Simulation summary

Crystal & Symmetry & Case & Theory & Remark & Axial ¹⁸¹Ta hyperfine coupling b (A∥ = a + 2b) [MHz] \\
\hline
monoclinic hafnium(IV) oxide & P2$_{1}$/c & tantalum–lanthanum complex (Ta$_{\mathrm{Hf}}$–La$_{\mathrm{Hf}}$), charge -1, spin 1/2, about C1 symmetry, nucleus: Ta with 7 O at 1.98 to 2.25 Å, part of the defect and with the most spin & r2SCAN on HSE06 geometries & transition-metal guests' couplings missed their lab check; the orbital term is left out, and may be large; the isotropic part lacks core polarization; in a test radical the isotropic part was over 25% off the all-electron value & -58.3 \\